Calculated properties

[optB88-vdW//r2SCAN+rVV10] OH-terminated monoclinic HfO2(-111) (2.3 terminal and 2.3 bridging OH nm⁻²), reaction MoCl5 → MoCl4* + Cl*, 1.31 nm² cell (remark: r2SCAN+rVV10 missed its lab check on barriers; a higher saddle may lie on the way; an unconfirmed saddle; other bonds change too; the saddle covers only part of the step; the saddle may be that of another motion): saddle-point energy relative to the isolated reactants = -2.72 eV